DFT results

formula; space group; theory; V/N [Å^3/atom]
ZrHgTe₂; P-3m1; r2SCAN+rVV10; 32.3
CuZrSiAs; P4/nmm; r²SCAN; 16.2